First-principles data

At the r2SCAN meta-GGA level, Ag₂GeS₂Se (Cmc2₁) shows an atomic volume of 23 Å³ per atom.